Simulation summary

compound & symmetry & theory & result \\
\hline
RaPd3P2 (51-2) & #12 & r²SCAN & work function Φ 3.13 eV \\
Zr2GaN & #194 & r²SCAN & ρ 6.86 g/cm³; energy above the lowest-energy combination of other phases 69 meV/atom; energy of cohesion 6.02 eV per atom; density of states at the Fermi energy 0.31 per eV per atom \\